At the r2SCAN+rVV10 level, the reaction O-H* + Ru(EtCp)2 → O-Ru(EtCp)* + EtCpH (Ru(EtCp)2 = bis(ethylcyclopentadienyl)ruthenium) at a full inhibitor layer of 1,3-dimethylimidazol-2-ylidene (bound by IMe + H* → C5H9N2*; 0.7 per nm²) on amorphous SiO₂ with a methylated surface, used as a model of SiOCH, having 2.8 Si-CH₃ and 1.4 OH per square nanometer (1.45 nm² of surface per supercell) (remark: one patch of a glass that a learned potential made; the slab may have a lower form) shows a H–C distance of the forming or breaking bond in the activated complex of 1.34 Å, a Ru–O distance of the forming or breaking bond in the activated complex of 2.21 Å, an O–H distance of the forming or breaking bond in the activated complex of 1.27 Å, a shortest reacting Ru–C distance at the TS (of 5) of 2.17 Å and a transition-state Ru···C separation, maximum of 5 reacting pairs of 2.88 Å.

At the r2SCAN molecular dynamics level, the recoil ejection of H from the surface of Si(100)-(2×1), with one H on each dimer atom, then modified (added HCl: 0.8 per nm²) (kick along the outward normal to the H atom, which has 1 H-Si bond to the surface and lies 0.49 Å below the highest atom, 1.18 nm² cell at 0 K, one trajectory after a recoil of 3.693 eV) shows a restoring force on the hydrogen atom at t = 2.14 fs of 2.92 eV/Å, a restoring force on the hydrogen atom at t = 4.95 fs of 2.38 eV/Å, a restoring force on the hydrogen atom at t = 9.2 fs of 0.79 eV/Å and a restoring force on the hydrogen atom at t = 15.28 fs of 0.32 eV/Å.

According to r2SCAN, an O atom (bonded to 3 In and 1 Ga; 3.23 Å from the defect) at an O vacancy holding two H (charge +2; as one H on metal and a hydroxyl; the missing O was bonded to 2 In and 1 Ga; nearest metals Ga at 1.9 Å, In at 2.0 Å, In at 2.3 Å, Ga at 3.3 Å and Zn at 3.6 Å) in InGaZnO₄ quenched into the amorphous state at 3 K ps⁻¹ (remark: not checked against measurements; a learned potential made the glass; without the cell's charged background, about 0.2 eV higher per unit of positive charge; with the core hole its sign may differ) has a ΔEB(O 1s, initial state) with respect to the pristine-film O average of 0.27 eV and an initial-state O 1s core-level binding energy shift relative to the same atom in the defect-free structure of 0.06 eV.

At the r2SCAN level, an isolated [100] nanowire with a diameter of 0.75 nm, made of cubic Mo (molybdenum) (Im3̄m) (9-atom repeat unit, axial transport at 300 K) (remark: not checked against measurements; magnetic here, unlike the bulk, perhaps spuriously; functionals differ widely on its moments; another spin state competes) shows a ballistic conductance at E − EF = -0.2 eV of 11.3 G₀, a ballistic conductance at E − EF = -0.1 eV of 11.4 G₀, a ballistic conductance at E − EF = +0.1 eV of 10.2 G₀ and a ballistic conductance at E − EF = +0.2 eV of 7.78 G₀.

According to HSE06, P_N in w-aluminium nitride (charge +3, spin 1/2, about C1 symmetry, nucleus: Al with 3 N at 1.82 to 1.87 Å and 1 P at 2.22 Å, 2.22 Å from the atom with the most spin) (remark: a lower, rearranged state exists; the isotropic part lacks core polarization) has an isotropic hyperfine parameter a for ²⁷Al of -13.9 MHz and an axial part b of the aluminum-27 hyperfine interaction (A∥ = A_iso + 2b) of -0.19 MHz.

At the r2SCAN + one-dimensional multiphonon theory with HSE06 coupling level, Hᵢ in monoclinic hafnium(IV) oxide (total magnetic moment 0 μB for q = +1 and 1 μB for q = 0, metastable configuration at q = 0) (remark: one charge is never the lowest (negative U); one charge would lose its carrier to a band; from an extrapolated curve; near or past the s-wave limit, so it only shows fast capture; such values missed their lab check badly, and real capture can be far faster) shows a σn (direct multiphonon, 300 K, q = +1) of 2.2e-15 cm².

At the r2SCAN+rVV10 level, an isolated S adatom on Ru(0001) (remark: the program warned about an electronic state) shows a distance to the closest Ru atom at the transition state for the easiest surface hop of 2.26 Å, a perpendicular height at the transition state for the most favourable hop, referenced to the clean surface's highest atom of 1.79 Å, a Bader charge at the saddle point of the lowest-barrier hop of -0.50 e and an absolute Hirshfeld spin moment of the adatom at the saddle point of the easiest hop of 0.00 μB.

According to HSE06 on r2SCAN+rVV10 geometries, Hf₀.₅Zr₀.₅O₂ in the tetragonal P42/nmc phase with 6.25% cerium substitution on the cation sublattice (in-plane lattice fixed to the polar phase's (001) plane at 0% biaxial strain, most stable orientation of this phase, one Hf₁₅Zr₁₅Ce₂O₆₄ special quasirandom structure) (remark: the same calculation in r2SCAN+rVV10 missed its lab check) has a relative energy with respect to the ferroelectric Pca2_1 film of 47.8 meV per formula unit.

According to HSE06 ΔSCF on r2SCAN+rVV10 geometries, a surface O atom (bonded to 3 Ge; 1.8 Å below the surface's top heavy atom; one of 12 alike) of fluorinated rutile GeO2(110), with 5.6 terminal F and 5.6 bridging F per nm² (remark: its lab check passed, but had no case like this) has an O 1s BE (vs. E_vac, one-point calibration to experiment) of 539.45 eV and an O 1s CLS relative to the substrate component of 0.03 eV.

According to HSE06 on r2SCAN geometries, an O atom (bonded to 3 Ga; 2.67 Å from the defect) at an O vacancy (charge 0; the missing O was bonded to 3 Ga; nearest metals Ga at 1.3 Å, Ga at 1.8 Å, Ga at 1.9 Å, Ga at 3.2 Å and Ga at 3.4 Å) in amorphous-phase Ga₂O₃ (remark: such values missed their lab check; a learned potential made the glass; includes a lasting rearrangement of the glass) has a ¹⁷O quadrupolar coupling constant C_Q of 6.41 MHz.